| formula | space group | case | functional | remark | result |
|---|---|---|---|---|---|
| InGaZnO₄ quenched into the amorphous state at 3 K ps⁻¹ | - | Zn atom (bonded to 4 O at 1.94 to 2.09 Å), defect-free, melt-quenched sample 6 | DFT-r2SCAN | such values missed their lab check; a learned potential made the glass; the sign means little, as η is near 1 | electric quadrupole interaction constant C_Q(⁶⁷Zn) -12.1 MHz; quadrupole asymmetry parameter η 0.90 |
| amorphous mixed oxide of indium, gallium and zinc in the atomic proportions 4:2:3 | - | O atom (neighbours Ga at 1.81 Å (which has 4 O), Zn at 1.91 Å (4 O), In at 2.24 Å (5 O); 3.52 Å from the defect) at an O vacancy holding one H (charge -1; as H on metal; the missing O was bonded to 2 In and 2 Zn; nearest metals In at 1.7 Å, In at 2.1 Å, Zn at 2.3 Å, Zn at 2.3 Å and In at 3.2 Å) | HSE06 ΔSCF on r2SCAN geometries | not checked against measurements; a learned potential made the glass; metals trap two of the electrons, and in HSE06 such forms are almost never as stable as charge +1; without the cell's charged background, about 0.2 eV higher per unit of positive charge | O 1s chemical shift in binding energy, referenced to the average of all O sites in the defect-free film -0.36 eV |
| interstitial hydrogen near the SiO₂/Si(001) heterointerface | - | depth of 0.6 Å in amorphous SiO₂ from interface 1, 2 Si neighbor(s) in charge state +1, 1 Si neighbor(s) in charge state -1 | DFT-r2SCAN | one site in one model; its depth differs with its charge; the same calculation in HSE06 missed its lab check | +1/-1 trap level above the silicon valence band edge 0.60 eV |
| BH₃* + F* → BH₂* + HF* on Ru(0001) predosed to 11.8 F per nm² | - | 1.02 nm² surface supercell | optB88-vdW//rev-vdW-DF2 | the same calculation in rev-vdW-DF2 missed its lab check on clean surfaces' barriers; only an estimate, as no saddle converged; it binds differently on the clean surface | change in apparent activation energy relative to the clean surface, both measured from the gas phase 2.94 eV |
| SiH₃CH₃ adsorbed on Si-terminated CoSi₂(111) precovered with 1.3 iPr-amd per nm² | - | 1.49 nm² cell, iPr-amd: N,N'-diisopropylacetamidinate | RPBE//rev-vdW-DF2 | the same calculation in rev-vdW-DF2 missed its lab check on clean surfaces | adsorption energy ΔE_ads (exothermic negative) 0.17 eV |
| MoSi₂ | - | [001]-oriented step edge on the (110) face, C11b type, unreconstructed surface, single-layer step | RPBE on rescaled PBEsol geometries | the same calculation in r2SCAN+rVV10 missed its lab check | line energy of an isolated step (extrapolated from terraces 4.5 to 11.3 Å wide) 122.2 meV/Å |
| splitting of chemisorbed AlFI into adsorbed AlF and an iodine adatom on Al-terminated Ni₂Al₃(101̄1) | - | - | harmonic transition-state theory on rev-vdW-DF2 | this method missed its lab check on barriers | base-10 logarithm of the forward reaction rate constant in s⁻¹ at 200 °C 9.2; base-10 logarithm of the forward reaction rate constant in s⁻¹ at 300 °C 9.6; base-10 logarithm of the forward reaction rate constant in s⁻¹ at 400 °C 10.0; log10 of the reverse reaction rate per site in s⁻¹ at unit coverages and 300 °C 5.0 |
| amorphous In-Ga-Zn oxide (In:Ga:Zn = 3:2:1) | - | O atom (bonded to 4 In; 2.39 Å from the defect) at an O vacancy (charge +2; the missing O was bonded to 3 In; nearest metals In at 2.0 Å, In at 2.3 Å, In at 2.4 Å, Ga at 3.1 Å and Ga at 3.4 Å) | DFT-r2SCAN | not checked against measurements; a learned potential made the glass; without the cell's charged background, about 0.2 eV higher per unit of positive charge; with the core hole its sign may differ | O 1s BE shift (initial state only) vs. mean O BE of the defect-free film 0.51 eV; O 1s BE shift (initial state only, same atom, defective minus pristine) 0.36 eV |
| gas-phase conversion of Sn(CH₃O)₃(CH₃) to Sn(CH₃O)₄ via protonolysis by CH₃OH with release of CH₄ | - | - | PW6B95-D3(BJ)//ωB97X-D3(BJ) | - | ΔrH(298 K) -21.5 kJ mol⁻¹ |
| Ga-Zn-O in the amorphous phase (Ga:Zn at. ratio 5:1) | - | O atom (bonded to 2 Ga and 1 Zn; 3.20 Å from the defect) (the higher in coupling of 2 such) at an O vacancy (charge 0; the missing O was bonded to 2 Ga and 1 Zn; nearest metals Zn at 1.6 Å, Ga at 1.7 Å, Ga at 1.7 Å, Ga at 3.2 Å and Ga at 3.7 Å) | DFT-r2SCAN | such values missed their lab check; a learned potential made the glass | ¹⁷O NMR quadrupolar coupling parameter C_Q 5.04 MHz; quadrupole asymmetry parameter η 0.78 |
| V_Ge near the GeO₂/Ge(001) interface | - | site with 4 bonded Ge neighbours, 7.9 Å into Ge from interface 1 | DFT-HSE06 | one site in one model; not converged with the cell's size; this method missed its lab check | ε_vert(-1→-2) − EV(Ge) 0.36 eV; Franck-Condon relaxation energy in charge state -2 after the vertical transition from -1 0.19 eV; ε_vert(-2→-1) − EV(Ge) 0.02 eV; Franck-Condon relaxation energy in charge state -1 after the vertical transition from -2 0.16 eV; ΔQ (-1/-2) 4.8 amu^½ Å |
| hexagonal ZrB₂ | P6/mmm | V_B–C complex, nearest neighbors of C: 3 B | r2SCAN+rVV10 on rescaled r2SCAN geometries | not checked against measurements | Eb of interstitial C to the vacancy (no ZPE, Eb > 0 for attraction) 6.04 eV; Eb(C–vacancy) for interstitial C (positive = bound, incl. r²SCAN ZPE) 6.09 eV |
| ScAl | Pm-3m | Ta migration by the vacancy mechanism, on Al's site, paired with a vacancy of Al, rich limits set by the pure elements or spontaneous vacancies, ignoring other compounds | PBEsol on r2SCAN geometries | the same calculation in r2SCAN missed its lab check; the whole cell distorts, so it may depend on the cell's size; an upper bound; diffusion in real samples may be far faster | Sc-rich activation energy for diffusion via equilibrium vacancies 3.45 eV; Al-rich activation energy for diffusion via equilibrium vacancies 4.38 eV |
| aqueous cleavage of the Hf-N bond of Hf(NH2)3-NHHf(NH2)3 (a cluster model of a nitrogen-rich nitride of Hf) by HF2⁻ | - | 3 added explicit waters, c(etchant) = 1 mol/L, via initial addition of the new group to the metal | ωB97M-V/C-PCM//B3LYP-D4 | this method missed its lab check; the metal has fewer neighbors than in many solids, so may react far more easily than its film; the metal may hold too few waters; ωB97M-V's barriers on metals are below measured ones; forms with a further bridge, which can be much lower, were left out | maximum Gibbs energy rise from the reactants or any minimum to a later transition state at 25 °C 51.6 kJ mol⁻¹; log10 of the reaction rate per bond in 1/s from the Eyring equation at 25 °C with 1 M etchant 3.8 |
| BN | F-43m | Ti on B's site, charge 0, spin 1/2, about D2d symmetry, nucleus: B with 4 N at 1.53 to 1.58 Å, 2.61 Å from the atom with the most spin, mean of 4 alike | r2SCAN on HSE06 geometries | in a test radical the isotropic part was over 25% off the all-electron value | isotropic component of the boron-11 hyperfine interaction -0.11 MHz; ¹¹B anisotropic hyperfine constant b (A∥ = a + 2b) 1.23 MHz |
| second transition state in the aqueous cleavage of the Si-N bond of Si(SiH3)3-NHSiH3 (a cluster model of silicon-rich nitride) by OH⁻ | - | 3 further explicit waters, etchant at 1 mol/L, associative path; at this point: Si-N breaks and H transfer | B3LYP-D4/C-PCM | - | silicon–nitrogen separation along the bond to the leaving group 2.102 Å; imaginary frequency (absolute value) 936 cm⁻¹ |
| cubic ordered AlSb₀.₇₅As₀.₂₅ | P4̄3m | substitutional Ag impurity at the Al site, ordered alloy, under the most favorable growth conditions for the defect, Δμ_Ag = 0 eV and Δμ_Al = -0.48 eV relative to the elemental phases | r2SCAN+rVV10 with HSE06 band edges + a polaron self-interaction correction | not checked against measurements | defect formation energy at the valence band maximum (q = -1) 2.25 eV; ΔHf (EF = E_VBM + Eg/2) 1.53 eV |
| alpha-Al₂O₃ | R3̄c | substitutional Cl impurity at the O site neighboring a substitutional Zr impurity at the Al site, charge +1, spin 1/2, about C1 symmetry, nucleus: Al with 6 O at 1.80 to 1.99 Å, 3.18 Å from the atom with the most spin | DFT-HSE06 | - | aluminum-27 nuclear quadrupole coupling eQV_zz/h -4.23 MHz; η 0.67; net spin within the atom's Voronoi cell 0.006 electrons; s-orbital spin population in the atom's PAW sphere 0.002 electrons; p-projected spin magnetization within the atom's PAW sphere 0.001 electrons; atomic d spin population ρd (PAW sphere) 0.002 electrons |
| (101)-oriented alpha-cristobalite SiO₂ with 4.9 Q3 Si-OH surface sites per nm² | - | band of the O-H stretch of weakly hydrogen-bonded OH bonded to Si (the higher in wavenumber of 2 such; 2 modes per cell) at the reacting site before the step O-SiMe3* + BCl3 → O-BCl2* + SiMe3Cl (earlier: SiMe3(NMe2) binds at O-H and loses NMe2 as HNMe2), 1.6 nm² supercell | DFT-PBEsol | not checked against measurements; rough, from few k-points | integrated IR absorption intensity per cell, summed over both in-plane polarisations 890 km/mol |
| Sc- and P-codoped o-Hf₀.₅Zr₀.₅O₂ (Pca2₁), Sc at 9.38% and P at 9.38% of the cation sublattice | - | fully relaxed, single Hf₁₃Zr₁₃Sc₃P₃O₆₄ SQS | DFT-HSE06 | - | mean strain-clamped static permittivity, electronic plus ionic 23.5; static dielectric constant along the long a axis at fixed strain 19.4; static dielectric constant along b at fixed strain 25.1; static dielectric constant along the polar c axis at fixed strain 25.8 |
| reaction in water of the OH⁻ anion with the silicon nitride model compound Si(OH)₃-NHSi(NH₂)₃ to break the Si–N bond | - | associative attack at 1 molar etchant, with 3 more water molecules included explicitly | r2SCAN-D4/SMD//B3LYP-D4 | this method missed its lab check; ωB97M-V's Si-N barriers are far below those from measured etch rates | maximum Gibbs energy rise from the reactants or any minimum to a later transition state at 25 °C 48.7 kJ mol⁻¹; log10 of the reaction rate per bond in 1/s from the Eyring equation at 25 °C with 1 M etchant 4.3 |
| amorphous HfO₂ film on amorphous In₃GaZn₂O₈ | - | O atom (bonded to 1 Zn at 2.01 Å and 3 In at 2.15 to 2.27 Å; 1.5 Å from the defect's centre; 3.4 Å into the amorphous In3GaZn2O8 from the interface) at an O vacancy (charge 0; 4.0 Å into the amorphous In3GaZn2O8 from the interface) in a stack | PBEsol ΔSCF on HSE06 geometries | atoms' shifts narrowly missed their lab check; one small model of the interface; includes a wider rearrangement of the stack; atoms move off their sites; the defect has rebonded away from its first site | defect-induced shift in the O 1s binding energy of the same atom 0.63 eV; initial-state component of the O 1s CLS vs. the same atom in the defect-free cell 0.83 eV; core-hole screening contribution to the O 1s shift with respect to the same atom in the absence of the defect -0.20 eV |
| otherwise H-passivated (110) surface of Si | - | band of the antisymmetric Sn-Cl stretch of Cl bonded to Sn (2 modes per cell) at the reacting site after the step SnCl4(g) → SnCl3* + Cl* (at two bonded surface atoms (bare Si and bare Si)), 1.3 nm² supercell | DFT-PBEsol | not checked against measurements; the product may have lower forms; rough, from few k-points | integrated IR absorption intensity per cell, summed over both in-plane polarisations 160 km/mol |
| tetragonal TiBaO₃ | P4mm | (0 0 1) facet, tetragonal perovskite structure, 16.5 Å slab, relaxed in the 1×1 cell, cut between atomic planes 1.97 Å apart, with O outermost on one side and Ba on the other, on the side cut with Ba outermost, for the O atom 1.94 Å below the outermost atom | DFT-r2SCAN | in r2SCAN the structure is unstable, or nearly so, even before it's strained; may depend on the slab's thickness | outward relaxation relative to the bulk-terminated position 0.02 Å; in-plane displacement from the bulk position 0.00 Å; Bader effective charge Q -1.32 e; nearest O–Ti separation 1.987 Å |